We ran r2SCAN on Fe₃H₈Ni₆ (C2/m, #12) and found that its shear modulus G is 43 GPa and its Young's modulus is 109 GPa. When the (111) surface of O₈Sn₆Ti (F4̄3m, #216) is calculated with r2SCAN+rVV10, the surface formation energy is 0.5 J m-2. When interstitial H in SrGeO3 (P-1) is calculated with r2SCAN, against HSE06's band edges, the donor level below the CBM is 1.18 eV, the acceptor ionization energy is 4.22 eV, the deepest defect level measured from the nearest band edge is 1.18 eV and the E_f(H_i⁺) at the VBM referenced to H₂(g) is -2.65 eV. We ran r2SCAN on LiBa4Lu3H6O6 (Im-3m) and found that its shear modulus G is 56 GPa and its Young's modulus is 139 GPa.